Calculated properties

We ran r2SCAN on KEu(SO4)2 (P-1) and found that its mean Bader charge (K) is 0.91 e, its mean Bader charge (Eu) is 2.26 e, its mean Bader charge (S) is 4.10 e and its mean Bader charge (O) is -1.42 e.
When Co3TeO6 (C2/c) is calculated with r2SCAN+U, the mean Bader charge (Co) is 1.41 e, the mean Bader charge (Te) is 3.40 e and the mean Bader charge (O) is -1.27 e.
When Ge₂RuTi₂ (P4/mbm, #127) is calculated with r2SCAN, the mean Bader charge (Ti) is 1.36 e, the mean Bader charge (Ru) is -0.88 e and the mean Bader charge (Ge) is -0.92 e.
When Nb₄O₁₅Sr₅ (P3̄c1, #165) is calculated with r2SCAN, the mean Bader charge (Sr) is 1.64 e, the mean Bader charge (Nb) is 2.82 e and the mean Bader charge (O) is -1.30 e.
When AmBiO₈V₂ (I4̄m2, #119) is calculated with r2SCAN, the mean Bader charge (Bi) is 2.16 e, the mean Bader charge (Am) is 2.24 e, the mean Bader charge (V) is 2.25 e and the mean Bader charge (O) is -1.11 e.
We ran r2SCAN on Cu₃Ni₂Pd₆ (P1̄, #2) and found that its mean Bader charge (Ni) is 0.32 e, its mean Bader charge (Pd) is -0.21 e and its mean Bader charge (Cu) is 0.21 e.
When BF₃H₂O (P2₁/c, #14) is calculated with r2SCAN+rVV10, the mean Bader charge (H) is 0.69 e, the mean Bader charge (B) is 2.51 e, the mean Bader charge (O) is -1.33 e and the mean Bader charge (F) is -0.85 e.
We ran r2SCAN on InLa₂Pd (P4/mmm, #123) and found that its mean Bader charge (La) is 1.28 e, its mean Bader charge (Pd) is -1.45 e and its mean Bader charge (In) is -1.11 e.